Calculated properties

Task: estimate the DFT (PBE) result for CdO₄Se (space group Cmcm).
Answer: hole mass (harmonic mean over directions) 1.675 m_e

Q: What does DFT (PBE) give for O₈PbSi₂W (space group Pm)?
A: The hole mass (harmonic mean over directions) is 0.819 m_e.

Q: What does DFT-LDA give for high quartz (O₂Si) (uniaxial strain ε = -0.75% along [11̄00]) (remark: doubtful)?
A: The hole mass (harmonic mean over directions) is 2.651 m_e.

Task: estimate the DFT (PBEsol) result for Al₃BN₄ (space group Cm).
Answer: hole mass (harmonic mean over directions) 0.796 m_e

Task: estimate the revPBE+D3(BJ) result for AgBiSeTe (space group R3m) (-1.2% equibiaxial strain in (112̄0)).
Answer: hole mass (harmonic mean over directions) 0.252 m_e, energy relative to the unstrained cell 0.387 meV/atom and mean in-plane stress, positive in tension -0.166 GPa

Task: estimate the DFT (PBE) result for hafnium zirconium oxide (Hf₃ZrO₈) (space group Pmm2) (remark: doubtful).
Answer: hole mass (harmonic mean over directions) 1.264 m_e

Q: What does r2SCAN meta-GGA give for MgPbSSe (space group Pmm2) (remark: doubtful)?
A: The hole mass (harmonic mean over directions) is 0.641 m_e.

Q: What does DFT (PBEsol) give for manganese titanium tin oxide (MnTi₂SnO₆) (space group R3) ((0001) plane strained biaxially by +1.5%, remaining dimensions unchanged)?
A: The hole mass (harmonic mean over directions) is 2.618 m_e, the largest spin moment on one atom is 4.357 μB, the energy relative to the unstrained cell is 5.887 meV/atom and the mean in-plane stress, positive in tension is 5.732 GPa.

Q: What does rev-vdW-DF2 give for Pb2BiNbO6 (space group Pmm2) (at 6 GPa) (remark: doubtful)?
A: The hole mass (harmonic mean over directions) is 0.629 m_e.

Q: What does GFN1-xTB (tight binding) give for rutile TiO2 (space group P42/mnm)?
A: The hole mass (harmonic mean over directions) is 0.850 m_e.
In experiments on TiO2 (anatase, I41/amd), the hole mass is 0.8 m_e (298 K).

Task: estimate the DFT (PBE) result for scandium aluminum oxide (ScAlO₃) (space group R3c).
Answer: hole mass (harmonic mean over directions) 1.095 m_e

Task: estimate the GLLB-SC result for barium zinc tungsten oxide (Ba₂ZnWO₆) (space group Fm3̄m) (uniaxial strain ε = +1.2% along [110]) (remark: doubtful).
Answer: hole mass (harmonic mean over directions) 0.924 m_e

Q: What does DFT (PBEsol) give for a sheet of Mo3Se5Te?
A: The hole mass (harmonic mean over directions) is 0.685 m_e.

Task: estimate the DFT (PBEsol) result for magnesium zinc oxide (Mg₂Zn₃O₅) (space group Cm) (+1.2% equibiaxial strain in (001)) (remark: doubtful).
Answer: hole mass (harmonic mean over directions) 0.748 m_e

Q: What does DFT (PBEsol) give for GeO₈Ti₂Zr (space group P2) (+3% [010] uniaxial strain, lateral dimensions fixed) (remark: doubtful)?
A: The hole mass (harmonic mean over directions) is 3.709 m_e.

Task: estimate the r2SCAN+D3(BJ) result for In₈S₃Se₅ (space group P3m1).
Answer: hole mass (harmonic mean over directions) 0.272 m_e

Q: What does vdW-DF-C09 give for AlAs₂In₃P₂ (space group Cm) (-2% equibiaxial strain in (001))?
A: The hole mass (harmonic mean over directions) is 0.131 m_e.

Q: What does DFT (PBE) give for ZrSi5N8 (space group Pm)?
A: The hole mass (harmonic mean over directions) is 1.231 m_e.

Task: estimate the DFT (PBE) result for B1 CaSe.
Answer: hole mass (harmonic mean over directions) 0.401 m_e

Q: What does r2SCAN+SOC give for Ga2O3 (space group Pna21) (on the lattice of Al2O3) (remark: doubtful)?
A: The hole mass (harmonic mean over directions) is 1.965 m_e.

Q: What does r2SCAN+D3(BJ) give for MoSSe (space group P3̄m1) (-1.6% equibiaxial strain in (0001)) (remark: doubtful)?
A: The hole mass (harmonic mean over directions) is 0.872 m_e.

Q: What does PBE+D3 give for BiSb₃Se₄Te₂ (space group Pm) (-1.5% equibiaxial strain in (001))?
A: The hole mass (harmonic mean over directions) is 0.164 m_e, the energy relative to the unstrained cell is 3.291 meV/atom and the mean in-plane stress, positive in tension is -1.182 GPa.

Q: What does DFT-LDA give for a 2D sheet of Br₂HfN₂Zr (uniaxial strain εyy = +3%, y in-plane and ⊥ shortest lattice vector)?
A: The hole mass (harmonic mean over directions) is 1.263 m_e, the energy relative to the unstrained cell is 6.992 meV/atom and the uniaxial stress, positive in tension is 4.196 N/m.

Task: estimate the DFT (PBE) result for indium aluminum nitride (InAlN₂) (space group P3m1) (+1% equibiaxial strain in (0001)).
Answer: hole mass (harmonic mean over directions) 0.389 m_e, energy relative to the unstrained cell 2.460 meV/atom and mean in-plane stress, positive in tension 2.918 GPa